According to PBEsol on HSE06 geometries, Si-site Mg complexed with C-site S in 4H-silicon carbide (4H polytype, charge +1, spin 1/2, on the quasi-cubic site of C and the quasi-cubic site of Si, about C1 symmetry, nucleus: Si with 4 C at 1.87 to 1.91 Å, 1.87 Å from the atom with the most spin) (remark: the isotropic part lacks core polarization) has an isotropic ²⁹Si hyperfine coupling a of 13.7 MHz and an axial ²⁹Si hyperfine coupling b (A∥ = a + 2b) of -0.01 MHz.